Calculations on SrO2 in P1 with DD-RSH-CAM with spin-orbit coupling yield a computed band gap of 7.04 eV.
With r2SCAN+rVV10, we obtain for Na3CdBiO in Cmcm a density of 5.19 g/cm³, a cohesive energy of 2.51 eV/atom and a states at Fermi level of 0.009 per eV per atom.
Calculations on MgAl2Se4 in Pnma with HSE06 yield a computed least direct gap of 3.15 eV and a computed band gap with spin-orbit coupling of 3.04 eV.
With r2SCAN, we obtain for the (102) facet of Cs2SbCl6 in I41/amd a surface energy of 0.12 J/m2.
Calculations on Fr6Te2S in Pnma with r2SCAN+rVV10 yield a net moment of 0.00 μB/atom.
With r2SCAN+U+rVV10, we obtain for VLaF7 in Pmmn a net moment of 0.00 μB/atom.
With r2SCAN, we obtain for the (110) facet of Sn8CrTi3 in C2 a surface energy of 0.85 J/m2.
With r2SCAN, we obtain for Ti2AuGa in Cmcm a volume of 16.3 Å³/atom.
Calculations on La2O3 in Pnma with r2SCAN yield a computed band gap of 2.89 eV. Experiment gives La2O3 (hexagonal, P-3m1) a band gap of 5.8 eV.
With a learned potential, on a structure that the potential relaxed and DFT didn't, we obtain for Al2CaF8 in P21 a volume by a learned potential, on a structure that it relaxed and DFT didn't of 11.86 Å³ per atom, a formation energy by a learned potential, on a structure that it relaxed and DFT didn't of -3.975 eV per atom and an energy above rivals by a learned potential, on a structure that it relaxed and DFT didn't of 43 meV per atom.
Calculations on Hf2Ag3B3 in Imm2 with r2SCAN yield a density of 10.84 g/cm³, an energy above competing phases of 311 meV/atom, a cohesive energy of 5.29 eV/atom and a states at Fermi level of 0.43 per eV per atom.
Calculations on RuGa5O4 in P1 with r2SCAN yield a net moment of 0.00 μB/atom.
Calculations on BaRu2O7 in Ama2 with a test of r2SCAN's magnetic order (no splitting calculated) (remark: not an altermagnet) yield a mean altermagnetic splitting in HSE06 of 0.000 eV.
Calculations on InNiPt2 in I4/mmm with r2SCAN yield an energy of formation of -0.36 eV/atom.
With r2SCAN, we obtain for NiB3 in Fmmm a density of 4.94 g/cm³, an energy above competing phases of 226 meV/atom, a cohesive energy of 5.70 eV/atom and a states at Fermi level of 0.27 per eV per atom.
Calculations on Ag2Th2N2TeSe in P4/nmm with HSE06 yield a computed least direct gap of 1.34 eV.
With r2SCAN+DMFT on the frontier bands at 600 K with U = 2.8 eV and J = 0 eV, paramagnetic, we obtain for TaRuLi2O6 in Pc (u: 2.8, j: 0.0, bands: r2scan, kelvin: 600) a paramagnet's lasting local moment along one axis by DMFT on the frontier bands of 1 μB.
Calculations on Ag2Cu2O5Se in P-1 with r2SCAN+rVV10 yield a volume of 12.6 Å³/atom.
Calculations on Ni7Fe10O24 in C2/m with r2SCAN yield a bulk modulus of 188 GPa.
With r2SCAN, we obtain for the (100) surface of YMn4C4 in I4/m a work function of 2.81 eV.
Calculations on Fe2Ni in I4/mmm with r2SCAN yield a largest atomic moment of 2.91 μB, a magnetisation of 2.13 T, a size of the spin polarisation at Fermi level of 60 % and a lead of parallel spins over the best other order of 76 meV per magnetic atom.
With r2SCAN, we obtain for Pd2CoZr in P4/mmm a volume of 15.0 Å³/atom.
Calculations on Li3O in Pm-3m with r2SCAN yield a computed band gap of 0.00 eV.
With r2SCAN, we obtain for L12 HfPt3 in Pm-3m a density of 19.72 g/cm³, an energy above competing phases of -143 meV/atom, a cohesive energy of 7.00 eV/atom and a states at Fermi level of 0.05 per eV per atom.
Calculations on Mo7Si3 in P-1 with r2SCAN yield a volume of 14.5 Å³/atom.
Calculations on LaYGa2O6 in Pmn21 with r2SCAN yield a net moment of 0.00 μB/atom.
Calculations on GaMnF3 in R3m with HSE06 yield a net moment of 0.00 μB/atom.
With r2SCAN+U+rVV10, we obtain for SnCo2NiO6 in Pc an energy of formation of -1.33 eV/atom.
Calculations on GaMn4Ge in P-6m2 with r2SCAN yield a volume of 14.4 Å³/atom.
With r2SCAN+rVV10, we obtain for Sn3O5 in P21/c an energy of formation of -1.82 eV/atom.
Calculations on Al2Ni2Mn in I4mm with r2SCAN (remark: the magnetic order is undecided) yield a net moment of 0.82 μB/atom.
Calculations on ZnAg4S3 in P21 with r2SCAN+rVV10 yield a volume of 18.6 Å³/atom.